Task: estimate the LAK on r2SCAN geometries result for an O atom (neighbours In at 2.09 Å (which has 5 O), In at 2.12 Å (5 O), Ga at 2.16 Å (5 O), In at 2.21 Å (5 O); 2.86 Å from the defect) at interstitial H (charge -1; as H on metal; nearest metals In at 2.0 Å, In at 2.0 Å, Ga at 3.0 Å, Ga at 3.2 Å and In at 3.5 Å) in indium gallium oxide (amorphous, 2 In per 1 Ga) (remark: such values missed their lab check; a learned potential made the glass; usually not the lowest form at this charge; includes a lasting rearrangement of the glass).
Answer: ¹⁷O QCC (C_Q) 1.81 MHz and asymmetry parameter η of the electric field gradient tensor 0.22

Q: What does r2SCAN meta-GGA give for an In atom (bonded to 5 O; 3.88 Å from the defect) at an O vacancy holding one H (charge +1; as H on metal; the missing O was bonded to 1 In, 2 Ga and 1 Zn; nearest metals Ga at 1.8 Å, Zn at 1.8 Å, In at 2.2 Å, Ga at 2.9 Å and In at 3.7 Å) in amorphous In-Ga-Zn oxide (In:Ga:Zn = 2:1:1) (remark: such values missed their lab check, which had only other elements; a learned potential made the glass)?
A: The ¹¹⁵In quadrupolar coupling constant C_Q is -221 MHz and the asymmetry parameter η of the electric field gradient tensor is 0.49.

Q: What does r2SCAN meta-GGA give for the zinc-yttrium pair (Zn_Al–Y_Al) in AlN (charge -1, atom: Zn with 4 N at 2.01 to 2.02 Å, part of the defect)?
A: The ground-state Bader charge of Zn is 1.06 e.

Task: estimate the HSE06 hybrid DFT result for Si_Hf near the a-HfO2/a-InGaZnO4 interface (2.6 Å from interface 1 on the amorphous HfO2 side) (remark: one site in one model; includes a wider rearrangement of the stack; involves a charge at which the stack's own anions bond to each other; this method missed its lab check).
Answer: thermodynamic charge-state transition energy (+2/0) measured from the valence band top of amorphous InGaZnO4 1.92 eV

Task: estimate the rev-vdW-DF2 on r2SCAN+rVV10 geometries result for the reaction Ge-Ge + NH3 → Ge-NH2 + H-Ge of one molecule with one Ge-Ge bond in amorphous GeSe network (cleaving one typical 2.64 Å bond, attacked Ge center with 2 Se and 1 Ge ligands, leaving Ge with 2 Se and 2 Ge, angles to the bond at the leaving atom 109°, 111° and 131°) (remark: not checked against measurements; a learned potential made the glass; includes a lasting rearrangement of the glass).
Answer: reactant complex energy with respect to the isolated molecule and the empty glass 0.48 eV

Task: estimate the r2SCAN meta-GGA result for the 12 non-hydroxyl O atoms (those within 4 Å of the defect) at interstitial H (charge +1; as a hydroxyl; nearest metals Zn at 2.4 Å, Zn at 2.5 Å, Zn at 2.7 Å, In at 2.8 Å and Zn at 3.0 Å) in amorphous In-Zn oxide (In:Zn = 1:3) (remark: not checked against measurements; a learned potential made the glass; without the cell's charged background, about 0.2 eV higher per unit of positive charge).
Answer: initial-state ⟨EB(defect) − EB(no defect)⟩ for the O 1s level of the same atoms 0.14 eV

Task: estimate the r2SCAN+rVV10 result for the reaction O-H* + Hf(NEtMe)4 → O-Hf(NEtMe)3* + HNEtMe (first ligand exchange) on amorphous Ta2O5 with 4.7 × 10¹⁴ OH groups/cm² (periodic cell with a 1.27 nm² cross section) (remark: one patch of a glass that a learned potential made).
Answer: outward dipole of the supercell after the reaction and removal of any gaseous by-product, minus that of the pre-reaction surface -0.27 e Å

Q: What does r2SCAN meta-GGA give for nitrogen diffusing interstitially in Ti5Si3 (No. 193) (highest saddle point on the [001] migration path, N adjacent to 3 Ti)?
A: The nearest N–Ti separation is 1.91 Å, the distance from N to the nearest ideal Ti lattice site is 1.86 Å and the nitrogen hopping distance is 2.56 Å.